Computed values

## interstitial-type O defect near the boundary of non-crystalline Al2O3 on non-crystalline InGaZn4O7, 0.7 Å into the amorphous Al2O3 from interface 1, bonded to 1 Al + 3 Zn at charge +1, bonded to 1 Al + 1 Ga + 1 Zn at charge -2
HSE results
remark: one site in one model; the defect moves or rebonds away from this site; not converged with the cell's size; this method missed its lab check; includes rebonding
1D configuration coordinate offset ΔQ, charge states 0/-2: 13.5 amu^½ Å

## beta-Si3N4, H–Ti complex (H_i–Ti_Si), spin magnetic moments of 0 and 1 μB in charge states -1 and -2, respectively
DD-r2SCAN results
mass-weighted lattice relaxation ΔQ between the -1 and -2 charge states: 1.16 amu^½ Å
maximum ionic displacement between the -1 and -2 charge states: 0.11 Å

## theta-Al2O3, missing O atom, 3-fold Al-coordinated O site, mean distance 1.83 Å, total magnetic moment 0 μB for q = +2 and 1 μB for q = +1
HISS results
remark: one charge is never the lowest (negative U)
mass-weighted lattice relaxation ΔQ between the +2 and +1 charge states: 6.36 amu^½ Å
maximum ionic displacement between the +2 and +1 charge states: 1.12 Å

## monoclinic ZrO2, substitutional Ga on the Zr site, spin magnetic moments of 1 and 0 μB in charge states 0 and -1, respectively
DD-r2SCAN results
remark: the same atoms are lower as another defect
mass-weighted lattice relaxation ΔQ between the 0 and -1 charge states: 3.22 amu^½ Å
maximum ionic displacement between the 0 and -1 charge states: 0.26 Å

## zinc-blende InP [F-43m], In antisite on the P site, spin magnetic moments of 0 and 1 μB in charge states +4 and +3, respectively
DD-r2SCAN results
remark: one charge is never the lowest (negative U)
mass-weighted lattice relaxation ΔQ between the +4 and +3 charge states: 7.79 amu^½ Å
maximum ionic displacement between the +4 and +3 charge states: 0.62 Å

## diamond cubic Si [Fd-3m], interstitial Si, net spin 0 μB at charge +2 and 1 μB at charge +1
r²SCAN results
remark: one charge is never the lowest (negative U)
mass-weighted lattice relaxation ΔQ between the +2 and +1 charge states: 2.85 amu^½ Å
maximum ionic displacement between the +2 and +1 charge states: 0.47 Å

## zinc-blende GaAs, substitutional Na on the Ga site, spin magnetic moments of 1 and 0 μB in charge states -1 and -2, respectively
HISS results
mass-weighted lattice relaxation ΔQ between the -1 and -2 charge states: 4.57 amu^½ Å
maximum ionic displacement between the -1 and -2 charge states: 0.39 Å

## monoclinic HfO2 [P21/c], Zr–La complex (Zr_Hf–La_Hf), spin magnetic moments of 1 and 0 μB in charge states 0 and -1, respectively
r²SCAN results
mass-weighted lattice relaxation ΔQ between the 0 and -1 charge states: 3.20 amu^½ Å
maximum ionic displacement between the 0 and -1 charge states: 0.19 Å